Computed values

Formula & System & Method & Remark & Result \\
\hline
bare TiN(100) & reaction Hf(MeCp)2Me2 → C14H19Hf* + H* (by C-H scission, with the H going to the surface's N; Hf(MeCp)2Me2 = dimethylbis(methylcyclopentadienyl)hafnium), 1.78 nm² cell & r²SCAN+rVV10 & - & d(H–N) of the new bond in the product 1.04 Å \\
bare cubic TaN(100), distorted & reaction BuSH → SBu* + H* (by S-H scission, with the H going to the surface's N; BuSH = butanethiol), 1.54 nm² cell & r²SCAN+rVV10 & a structure isn't fully relaxed; its electronic state is in doubt; the ideal slab's distortion is peculiar to this cell & d(H–N) of the new bond in the product 1.04 Å \\
wurtzite CoO(0001) with 5.7 bridging OH per nm² (a model of cobalt's native oxide), carrying the product of O-H* + Mo(NtBu)2(NMe2)2 → O-Mo(NtBu)2(NMe2)* + HNMe2 & reaction Mo(NtBu)2(NMe2)* + H2 → MoH(NtBu)(NHtBu)(NMe2)*, 1.40 nm² supercell & r²SCAN+rVV10 & the reference surface relaxed to a lower form & d(H–N) of the new bond in the product 1.01 Å; d(Mo–H) of the new bond in the product 1.72 Å \\